Formula, Symmetry, System, Theory, Remark, Result
Hg₃STe₂, Imm2, -, BEEF-vdW, without LO-TO splitting, highest zone-center phonon 212 cm⁻¹
YAu₂Ge₂, I4/mmm, at 3 gigapascals, r2SCAN meta-GGA, without LO-TO splitting, highest zone-center phonon 301 cm⁻¹
Mo₂RhCo, Pmmm, uniaxially strained by +2.4% along [001], DFT (PBEsol), -, "density of states within about 0.2 eV of the Fermi level 0.658 states/eV per atom; mean Fermi velocity 4.553 10⁵ m/s; energy relative to the unstrained cell 10.53 meV/atom; uniaxial stress, positive in tension 9.983 GPa"
ordered SrS₀.₂₅Se₀.₇₅, R3̄m, -, SevenNet-l3i5 (machine-learned potential), -, formation energy -2.08 eV per atom
HfNbCu, P4/nmm, -, HSE06 hybrid DFT, -, theoretical band gap 0.00 eV
Na₂PH, I4mm, -, DFT (PBEsol), -, electron effective mass 0.21 electron masses
gallium monochloride, C2/m, [100]–[010] shear strain: +1.2%, HSE06+D3, -, mean distance to the nearest neighbour 2.406 Å; shortest distance from Cl to its first shell of neighbours 2.406 Å; longest distance from Cl to its first shell of neighbours 2.408 Å
RuPt₃, I4/mmm, -, DFT (PBEsol), -, volume 14.6 Å³ per atom
Hf2Si, I4/mcm, -, DFT-LDA, -, volume 17.8 Å³ per atom
Mo3Co, Pm-3n, -, MACE-MPA-0 (machine-learned potential), -, formation energy 0.05 eV per atom
InGaS2, P3m1, -, PET-OMat-S+D3(BJ) (machine-learned potential), -, elastic constant C44 9.49 GPa; Poisson's ratio (Hill average) 0.253
Sc₅InAlN₇, R3m, -, HISS, -, theoretical smallest direct gap 3.145 eV